Simulation summary

ZrSSe(S-Zr-Se)/PtSe2 in AbC AbC stacking, ZrSSe on top and its atoms listed from the bottom, stacking notation starts at the bottom, capitals mark anions, common in-plane lattice imposed on the layers / optB86b-vdW (remark: not checked against measurements) / electrostatic potential difference (vacuum above minus vacuum below) -9.5 mV / rigid-layer shear mode frequency 18.8 1/cm / rigid-layer breathing mode frequency 31.2 1/cm
bilayer of α-In2Se3-type In2Te3 (fourfold side down) midway between AbBcA BaAcB and AbBcA CbBaC stacking, atomic planes listed from the bottom, A/B/C for anions and a/b/c for cations / rev-vdW-DF2 (remark: not checked against measurements; rough, as the gap is nearly or fully closed; a layer's own planes slip at some shifts, so it may keep its form only by symmetry) / electrostatic potential difference (vacuum above minus vacuum below) -1360.5 mV
bilayer of GaSe-type GaInS2 (S-In-Ga-S from the bottom) on GaSe in AbbA CbbC stacking, stacking notation starts at the bottom, capitals mark anions, common in-plane lattice imposed on the layers / HSE06-D3(BJ) on r²SCAN+rVV10 geometries (remark: not checked against measurements) / electrostatic potential difference (vacuum above minus vacuum below) 377.4 mV
AbA/CaC/BcB/CaC/AbA/BcB stacking of 6-layer WS2, atomic planes listed from the bottom, A/B/C for anions and a/b/c for cations / HSE06-D3(BJ) on r²SCAN+rVV10 geometries (remark: not checked against measurements) / electrostatic potential difference (vacuum above minus vacuum below) -49.5 mV / out-of-plane 2D polarization (positive upward) -0.438 pC/m
ZrS2-supported PtSSe layer (S-Pt-Se bottom to top) in AbC CbA registry, stacking notation starts at the bottom, capitals mark anions, common in-plane lattice imposed on the layers / rev-vdW-DF2 (remark: not checked against measurements) / electrostatic potential difference (vacuum above minus vacuum below) 878.0 mV
bilayer of GaSe-type Ga2SeTe (Se-Ga-Ga-Te from the bottom) in AbbA AccA stacking, atomic planes listed from the bottom, A/B/C for anions and a/b/c for cations / HSE06-D3(BJ) on r²SCAN+rVV10 geometries (remark: not checked against measurements) / electrostatic potential difference (vacuum above minus vacuum below) 692.7 mV
SnSSe (Se-Sn-S from the bottom) on GaSe bilayer in AbbA CaB stacking, stacking notation starts at the bottom, capitals mark anions, common in-plane lattice imposed on the layers / HSE06-D3(BJ) on r²SCAN+rVV10 geometries (remark: not checked against measurements) / electrostatic potential difference (vacuum above minus vacuum below) -316.7 mV
an antiparallel bilayer of GeI2 in AbC AcB stacking, sites lettered from the bottom, anions in capitals / optB86b-vdW (remark: not checked against measurements) / electrostatic potential difference (vacuum above minus vacuum below) 9.3 mV / rigid-layer shear mode frequency 12.5 1/cm / rigid-layer breathing mode frequency 24.8 1/cm / change in average atomic-site electrostatic potential from the bottom layer to the top layer 9.5 mV
SnSSe(Se-Sn-S)/HfSe2 in AbC AbC stacking, SnSSe on top and its atoms listed from the bottom, stacking notation starts at the bottom, capitals mark anions, common in-plane lattice imposed on the layers / rev-vdW-DF2 (remark: not checked against measurements) / electrostatic potential difference (vacuum above minus vacuum below) -367.7 mV / rigid-layer shear mode frequency 15.5 1/cm / rigid-layer breathing mode frequency 29.3 1/cm
an antiparallel bilayer of CdI2-type ZnCl2 on HfS2 in AbC AcB stacking, sites lettered from the bottom, anions in capitals, strained to a common lattice / HSE06-D3(BJ) on r²SCAN+rVV10 geometries (remark: not checked against measurements) / electrostatic potential difference (vacuum above minus vacuum below) 56.2 mV
vdW heterobilayer (top layer MgBr2, bottom layer GaSe, parallel alignment, AbbA BcA stacking), stacking notation starts at the bottom, capitals mark anions, common in-plane lattice imposed on the layers / HSE06-D3(BJ) on r²SCAN+rVV10 geometries (remark: not checked against measurements) / electrostatic potential difference (vacuum above minus vacuum below) 89.8 mV
an antiparallel bilayer of H-WTe2 on PtS2 midway between AbC AcA and AbC BaB stacking, sites lettered from the bottom, anions in capitals, strained to a common lattice / optB86b-vdW (remark: not checked against measurements) / electrostatic potential difference (vacuum above minus vacuum below) 347.5 mV
bilayer of HfSSe (S-Hf-Se from the bottom) on SnS2 in AbC AcB stacking, stacking notation starts at the bottom, capitals mark anions, common in-plane lattice imposed on the layers / optB86b-vdW (remark: not checked against measurements) / electrostatic potential difference (vacuum above minus vacuum below) 53.6 mV / rigid-layer shear mode frequency 13.6 1/cm / rigid-layer breathing mode frequency 30.6 1/cm
bilayer of GaSe-type GaInSe2 (Se-Ga-In-Se from the bottom) on GaSe-type GaInSe2 (Se-In-Ga-Se from the bottom) in AbbA BccB stacking, atomic planes listed from the bottom, A/B/C for anions and a/b/c for cations / optB86b-vdW (remark: not checked against measurements) / electrostatic potential difference (vacuum above minus vacuum below) -22.0 mV / rigid-layer shear mode frequency 13.7 1/cm / rigid-layer breathing mode frequency 23.9 1/cm / change in average atomic-site electrostatic potential from the bottom layer to the top layer -22.8 mV
AbC–AccA-stacked antiparallel van der Waals heterobilayer of GaSe-type AlSe on ZrS2, stacking notation starts at the bottom, capitals mark anions, common in-plane lattice imposed on the layers / HSE06-D3(BJ) on r²SCAN+rVV10 geometries (remark: not checked against measurements) / electrostatic potential difference (vacuum above minus vacuum below) 31.7 mV
parallel heterobilayer of MgBr2 on HfSe2 in the AbC CaB stacking, stacking notation starts at the bottom, capitals mark anions, common in-plane lattice imposed on the layers / rev-vdW-DF2 (remark: not checked against measurements) / electrostatic potential difference (vacuum above minus vacuum below) 111.5 mV
parallel two-layer stack with PtS2 (AbC) below and MgCl2 (AbC) above, stacking notation starts at the bottom, capitals mark anions, common in-plane lattice imposed on the layers / HSE06-D3(BJ) on r²SCAN+rVV10 geometries (remark: not checked against measurements) / electrostatic potential difference (vacuum above minus vacuum below) 157.0 mV
bilayer of GaSe-type Ga2SeTe (Te-Ga-Ga-Se from the bottom) on ZrSe2 in AbC BaaB stacking, stacking notation starts at the bottom, capitals mark anions, common in-plane lattice imposed on the layers / HSE06-D3(BJ) on r²SCAN+rVV10 geometries (remark: not checked against measurements) / electrostatic potential difference (vacuum above minus vacuum below) -332.2 mV
bilayer of GaSe-type Ga2SSe (S-Ga-Ga-Se from the bottom) on GaSe in AbbA CaaC stacking, stacking notation starts at the bottom, capitals mark anions, common in-plane lattice imposed on the layers / HSE06-D3(BJ) on r²SCAN+rVV10 geometries (remark: not checked against measurements) / electrostatic potential difference (vacuum above minus vacuum below) 212.5 mV
parallel two-layer stack with PtSe2 (AbC) below and MgCl2 (BcA) above, stacking notation starts at the bottom, capitals mark anions, common in-plane lattice imposed on the layers / optB86b-vdW (remark: not checked against measurements) / electrostatic potential difference (vacuum above minus vacuum below) 151.8 mV / rigid-layer shear mode frequency 17.2 1/cm / rigid-layer breathing mode frequency 34.8 1/cm
AP-stacked CdI2-type ZnI2 bilayer in the AbC AcB registry, atomic planes listed from the bottom, A/B/C for anions and a/b/c for cations / r²SCAN+rVV10 (remark: not checked against measurements) / electrostatic potential difference (vacuum above minus vacuum below) 3.8 mV / change in average atomic-site electrostatic potential from the bottom layer to the top layer 4.3 mV / transferred electron density Δn (bottom layer → top layer) -0.06 ×10¹² cm⁻²
SeWS/SWSe bilayer of Janus WSSe in the AbA BcB configuration, out-of-plane pressure of 1 GPa, stacking labeled bottom to top, anions in uppercase / rev-vdW-DF2 (remark: not checked against measurements) / electrostatic potential difference (vacuum above minus vacuum below) -89.8 mV / rigid-layer shear mode frequency 19.3 1/cm / rigid-layer breathing mode frequency 33.3 1/cm / splitting between the two highest valence bands at K 97 meV / change in average atomic-site electrostatic potential from the bottom layer to the top layer -88.7 mV